First-principles data

* HfCuGa$_2$ (No. 123): DFT (PBEsol) Debye temperature Θ$_D$ from the average sound velocity 354.9 K
* CaAuInGa (C2/m): DFT (PBEsol) Debye temperature Θ$_D$ from the average sound velocity 261.0 K
* KHf$_2$N$_3$ (No. 164): DFT (PBEsol) Debye temperature Θ$_D$ from the average sound velocity 435.0 K
* Ga$_2$Al$_3$As$_3$Sb$_2$ (No. 44): MACE-MPA-0+D3(BJ) (machine-learned potential) Debye temperature Θ$_D$ from the average sound velocity 284.0 K
* Al$_4$AsSb$_3$ (No. 38): PET-MAD-S 1.6 (machine-learned potential) Debye temperature Θ$_D$ from the average sound velocity 291.9 K
* Lu$_3$NbN$_4$ (No. 65): DFT (PBEsol) Debye temperature Θ$_D$ from the average sound velocity 545.3 K
* Ga$_5$P$_3$As$_2$ (No. 8): MACE-MPA-0 (machine-learned potential) Debye temperature Θ$_D$ from the average sound velocity 360.4 K
* LuCuNO (No. 123): DFT (PBEsol) Debye temperature Θ$_D$ from the average sound velocity 455.8 K
* In$_4$GaPSb$_4$ (No. 160): DFT (PBEsol) Debye temperature Θ$_D$ from the average sound velocity 214.2 K
* Cs$_2$TlCl$_3$ (No. 71): DFT (PBEsol) Debye temperature Θ$_D$ from the average sound velocity 127.9 K
* PdSe$_5$ (No. 10): PET-OMAD-S (machine-learned potential) Debye temperature Θ$_D$ from the average sound velocity 232.4 K
* TiGeO$_4$ (No. 65): r2SCAN meta-GGA Debye temperature Θ$_D$ from the average sound velocity 783.1 K
* CaZnO2 (P3121): HISS Debye temperature Θ$_D$ from the average sound velocity 334.0 K
* SrGe$_4$O$_9$ (No. 5): HSE06 hybrid DFT Debye temperature Θ$_D$ from the average sound velocity 487.2 K
* W$_3$Rh (No. 221): DFT (PBEsol) Debye temperature Θ$_D$ from the average sound velocity 310.6 K
* BeHgMnTe$_3$ (No. 44): DFT (PBEsol) (remark: not the ground state) Debye temperature Θ$_D$ from the average sound velocity 177.6 K
* Y$_4$PAsBiSb (No. 10): HSE06 hybrid DFT Debye temperature Θ$_D$ from the average sound velocity 302.8 K
* ZnCdAt$_4$ (No. 17), 2 + 2 superlattice: DFT (PBEsol) Debye temperature Θ$_D$ from the average sound velocity 86.34 K
* Mg2Cd2ZnTe5 (R3m): r2SCAN meta-GGA Debye temperature Θ$_D$ from the average sound velocity 182.3 K
* OsRuAs$_4$ (No. 10): DFT (PBEsol) Debye temperature Θ$_D$ from the average sound velocity 453.4 K
* TiGe$_3$Te$_8$ (No. 3): MACE-MPA-0 (machine-learned potential) Debye temperature Θ$_D$ from the average sound velocity 138.4 K
* SrAgO2 (Cmmm): DFT (PBEsol) Debye temperature Θ$_D$ from the average sound velocity 334.6 K
* RhZnSn (No. 216): DFT (PBEsol) Debye temperature Θ$_D$ from the average sound velocity 216.4 K
* Ga$_2$Al$_2$PSb$_3$ (No. 38): DFT (PBEsol) Debye temperature Θ$_D$ from the average sound velocity 292.9 K
* MgCu5 (Cmmm): DFT (PBEsol) Debye temperature Θ$_D$ from the average sound velocity 364.9 K
* GaAl$_3$N$_3$P (No. 38): r2SCAN meta-GGA Debye temperature Θ$_D$ from the average sound velocity 710.0 K
* Nb2WTaC4 (Cm): DFT (PBEsol) Debye temperature Θ$_D$ from the average sound velocity 565.2 K
* RbKPdH$_2$ (No. 107): DFT (PBEsol) Debye temperature Θ$_D$ from the average sound velocity 191.2 K
* CsInTe$_2$ (No. 119): SG4 Debye temperature Θ$_D$ from the average sound velocity 147.0 K
* Ag$_2$ZnI$_4$ (No. 111): optB88-vdW Debye temperature Θ$_D$ from the average sound velocity 99.57 K
* Ti$_2$Pd$_2$GeSi (No. 160): DFT (PBEsol) Debye temperature Θ$_D$ from the average sound velocity 383.8 K
* BeZn3S4 (P-4m2): DFT (PBEsol) Debye temperature Θ$_D$ from the average sound velocity 407.3 K